Simulation summary

[DFT-HSE06] bixbyite In2O3 in Ia-3, interstitial Ga, in the lowest form on its migration path (remark: a rival form or path lies close; not checked against measurements): algebraically smallest eigenvalue of P_ij, the elastic dipole tensor, in the +3 charge state with E_F at the valence-band edge (positive if the crystal expands) = 20.5 eV, intermediate principal double-force moment of the defect (elastic dipole, positive = expansive), charge +3, Fermi level at the top of the valence band = 23.2 eV, P_max(q = +3, E_F = E_VBM), largest eigenvalue of the elastic dipole tensor (positive = expansion) = 26.7 eV
[DFT-HSE06] InGaZnO4 in P2/m, monoclinic, oxygen interstitial (O_i), ordered cation sublattice, most stable configuration taken separately for each charge state (remark: not checked against measurements): lowest eigenvalue of the elastic dipole tensor in charge state 0 (positive for lattice expansion) = 6.9 eV, P_2 (q = 0), elastic dipole tensor eigenvalue with P_1 ≤ P_2 ≤ P_3 (positive for expansion) = 7.7 eV, elastic dipole tensor, max. principal value (q = 0, > 0 for expansion) = 17.4 eV
[DFT-r2SCAN] zinc-blende Si0.5Ge0.5 in F-43m, cubic, tantalum dopant on a silicon site (Ta_Si), ordered alloy, ground-state structure in each charge state (remark: not checked against measurements): lowest eigenvalue of the elastic dipole tensor in charge state 0 (positive for lattice expansion) = 3.9 eV, P_2 (q = 0), elastic dipole tensor eigenvalue with P_1 ≤ P_2 ≤ P_3 (positive for expansion) = 5.8 eV, elastic dipole tensor, max. principal value (q = 0, > 0 for expansion) = 7.3 eV
[DFT-r2SCAN] α-quartz SiO2 in P3_221, trigonal, vacancy-fluorine pair (V_Si–F_O), ground-state structure at each charge state q (remark: not checked against measurements): algebraically smallest eigenvalue of P_ij, the elastic dipole tensor, in the +1 charge state with E_F at the valence-band edge (positive if the crystal expands) = -10.9 eV, intermediate principal double-force moment of the defect (elastic dipole, positive = expansive), charge +1, Fermi level at the top of the valence band = 1.7 eV, P_max(q = +1, E_F = E_VBM), largest eigenvalue of the elastic dipole tensor (positive = expansion) = 5.8 eV
[DFT-PBEsol] face-centered cubic Ir, vacancy-aluminum pair (V_Ir–Al_Ir), most stable configuration on the diffusion path (remark: this method missed its lab check): P_min, lowest principal value of the elastic dipole tensor P_ij (P > 0 for expansion) = -13.7 eV, second-largest principal component of the elastic dipole tensor (positive if the defect expands the lattice) = -13.3 eV, largest eigenvalue of the defect force-dipole tensor (positive when the defect expands the lattice) = -12.1 eV
[DD-r2SCAN] 2H-AlN, vacancy-boron pair (V_Al–B_Al), ground-state structure at each charge state q (remark: not checked against measurements): algebraically smallest eigenvalue of P_ij, the elastic dipole tensor, in the -3 charge state with E_F at the valence-band edge (positive if the crystal expands) = -27.6 eV, intermediate principal double-force moment of the defect (elastic dipole, positive = expansive), charge -3, Fermi level at the top of the valence band = 7.0 eV, P_max(q = -3, E_F = E_VBM), largest eigenvalue of the elastic dipole tensor (positive = expansion) = 13.5 eV
[DFT-HSE06] 3C-SiC in F-43m, cubic, oxygen-oxygen pair (O_C–O_C), ground-state structure at each charge state q (remark: the pair may not be bound; not checked against measurements): algebraically smallest eigenvalue of P_ij, the elastic dipole tensor, in the +4 charge state with E_F at the valence-band edge (positive if the crystal expands) = -3.2 eV, intermediate principal double-force moment of the defect (elastic dipole, positive = expansive), charge +4, Fermi level at the top of the valence band = -2.1 eV, P_max(q = +4, E_F = E_VBM), largest eigenvalue of the elastic dipole tensor (positive = expansion) = 2.0 eV
[DFT-r2SCAN] HfO2 in Pca21, C on O's site next to Mg on Hf's site, in its lowest form at each charge (remark: the supercell may bias an open shell's anisotropy; not checked against measurements): algebraically smallest eigenvalue of P_ij, the elastic dipole tensor, in the +1 charge state with E_F at the valence-band edge (positive if the crystal expands) = -5.4 eV, intermediate principal double-force moment of the defect (elastic dipole, positive = expansive), charge +1, Fermi level at the top of the valence band = 3.6 eV, P_max(q = +1, E_F = E_VBM), largest eigenvalue of the elastic dipole tensor (positive = expansion) = 9.1 eV
[DFT-r2SCAN] L12 Al3Sc in Pm-3m, Ge on Sc's site (remark: not checked against measurements): P_min, lowest principal value of the elastic dipole tensor P_ij (P > 0 for expansion) = 0.9 eV, second-largest principal component of the elastic dipole tensor (positive if the defect expands the lattice) = 0.9 eV, largest eigenvalue of the defect force-dipole tensor (positive when the defect expands the lattice) = 1.0 eV
[DFT-r2SCAN] diamond cubic Si, fluorine-indium pair (F_i–In_Si), ground-state structure at each charge state q: lowest eigenvalue of the elastic dipole tensor in charge state 0 (positive for lattice expansion) = 10.5 eV, P_2 (q = 0), elastic dipole tensor eigenvalue with P_1 ≤ P_2 ≤ P_3 (positive for expansion) = 11.9 eV, elastic dipole tensor, max. principal value (q = 0, > 0 for expansion) = 19.8 eV
[DFT-HSE06] alpha-Al2O3 in R-3c, rhombohedral, lithium dopant on an aluminum site (Li_Al), ground-state structure at each charge state q (remark: not checked against measurements): lowest eigenvalue of the elastic dipole tensor in charge state 0 (positive for lattice expansion) = -2.5 eV, P_2 (q = 0), elastic dipole tensor eigenvalue with P_1 ≤ P_2 ≤ P_3 (positive for expansion) = 7.4 eV, elastic dipole tensor, max. principal value (q = 0, > 0 for expansion) = 14.0 eV
[DD-r2SCAN] A-type La2O3, vacancy-nitrogen pair (V_O–N_O), ground-state structure at each charge state q (remark: the supercell may bias an open shell's anisotropy; not checked against measurements): lowest eigenvalue of the elastic dipole tensor in charge state 0 (positive for lattice expansion) = 2.7 eV, P_2 (q = 0), elastic dipole tensor eigenvalue with P_1 ≤ P_2 ≤ P_3 (positive for expansion) = 7.9 eV, elastic dipole tensor, max. principal value (q = 0, > 0 for expansion) = 8.1 eV
[DD-r2SCAN] wurtzite ZnO in P6_3mc, hexagonal, vacancy-fluorine pair (V_Zn–F_O), ground-state structure at each charge state q (remark: not checked against measurements): algebraically smallest eigenvalue of P_ij, the elastic dipole tensor, in the +1 charge state with E_F at the valence-band edge (positive if the crystal expands) = 6.5 eV, intermediate principal double-force moment of the defect (elastic dipole, positive = expansive), charge +1, Fermi level at the top of the valence band = 8.6 eV, P_max(q = +1, E_F = E_VBM), largest eigenvalue of the elastic dipole tensor (positive = expansion) = 9.6 eV
[DFT-PBEsol] hcp Ru, nitrogen interstitial defect (N_i), most stable configuration on the diffusion path (remark: a rival form or path lies close; this method missed its lab check): P_min, lowest principal value of the elastic dipole tensor P_ij (P > 0 for expansion) = 16.6 eV, second-largest principal component of the elastic dipole tensor (positive if the defect expands the lattice) = 16.6 eV, largest eigenvalue of the defect force-dipole tensor (positive when the defect expands the lattice) = 17.3 eV
[DFT-r2SCAN] HfZrO4 in Pc, interstitial Cr, an ordered alloy, in the lowest form on its migration path (remark: a rival form or path lies close; the supercell may bias an open shell's anisotropy; not checked against measurements): algebraically smallest eigenvalue of P_ij, the elastic dipole tensor, in the +3 charge state with E_F at the valence-band edge (positive if the crystal expands) = 15.4 eV, intermediate principal double-force moment of the defect (elastic dipole, positive = expansive), charge +3, Fermi level at the top of the valence band = 19.5 eV, P_max(q = +3, E_F = E_VBM), largest eigenvalue of the elastic dipole tensor (positive = expansion) = 40.2 eV
[DD-r2SCAN] anatase TiO2 in I4_1/amd, tetragonal, vacancy-fluorine pair (V_Ti–F_O), ground-state structure at each charge state q (remark: not checked against measurements): algebraically smallest eigenvalue of P_ij, the elastic dipole tensor, in the -3 charge state with E_F at the valence-band edge (positive if the crystal expands) = -3.0 eV, intermediate principal double-force moment of the defect (elastic dipole, positive = expansive), charge -3, Fermi level at the top of the valence band = 12.2 eV, P_max(q = -3, E_F = E_VBM), largest eigenvalue of the elastic dipole tensor (positive = expansion) = 13.1 eV